We ran DFT (PBEsol) on a slab cut parallel to the (10-11) plane of AgPt (about 9 Å thick ({20-21} on the underlying hexagonal axes)) and found that its lattice constant a is 2.766 Å, its unit-cell parameter b is 19.51 Å, its ⟨dNN⟩ is 2.706 Å and its geometric thickness (center to center of the outermost atoms) is 9.100 Å.
We ran PET-OMat-S (machine-learned potential) on an ordered Hf0.8Zr0.2C(110) slab (I4/mmm) (9.2 Å film) and found that its surface formation energy is 1.70 J/m^2.